First-principles data

AuCs6H5 in C2/m, no. 12 by r2SCAN+rVV10 -> nearest neighbours (Cs–H) 3.00 Å, nearest neighbours (Cs–Au) 3.45 Å
CrGaAg2F8 in Cmmm, no. 65 by r2SCAN+U -> nearest neighbours (Ga–F) 1.82 Å, nearest neighbours (Cr–F) 1.87 Å, nearest neighbours (Ag–F) 2.38 Å
CsInIBr in Pm by r2SCAN+rVV10 -> nearest neighbours (In–I) 3.04 Å, nearest neighbours (In–Br) 3.15 Å, nearest neighbours (Cs–I) 3.70 Å
Sc6CuBr10 in P-1, no. 2 by r2SCAN+rVV10 -> nearest neighbours (Cu–Sc) 2.50 Å, nearest neighbours (Sc–Br) 2.63 Å